ordered W0.25Mo0.75S2, two-dimensional crystal; GGA-PBEsol; ionization potential 5.9 eV
ordered Hf0.5Zr0.5S2, two-dimensional crystal, +3% biaxial strain in its plane; r²SCAN; ionization potential 6.9 eV
PtSnS4, two-dimensional crystal; AM05; ionization potential 6.0 eV
MoSSe, sheet; GGA-PBEsol; ionization potential 5.6 eV
HfSn2S5Se, sheet, +2.4% biaxial strain in its plane; WC; ionization potential 6.3 eV
WTe2, sheet; HSE06@PBE; ionization potential 4.8 eV
SnBi2Se4, two-dimensional crystal; GGA-PBE (remark: doubtful); ionization potential 4.7 eV
GaS, sheet; PBE+D3; ionization potential 6.3 eV
BiSb3S6, two-dimensional crystal; HSE06@PBE; ionization potential 6.2 eV
BiSbS3, two-dimensional crystal, +1.6% biaxial strain in its plane; GGA-PBE; ionization potential 6.3 eV
MoO3, two-dimensional crystal; GGA-PBE; ionization potential 8.5 eV
SnPtSe4, two-dimensional crystal, -2% biaxial strain in its plane; GGA-PBEsol; ionization potential 5.3 eV